{"compound": "Ba₂Ca₇Mg₂Sr", "space_group": "I4mm, no. 107", "method": "GGA-PBEsol", "density of states within about 0.4 eV of the Fermi level [states/eV per atom]": 1.267}